Compound, Space group, Functional, Energy of formation [eV per atom]
Ru2ZnSi, Cmcm, r²SCAN, -0.37
C7H5Cl2N3, P-1, r²SCAN+rVV10, 0.05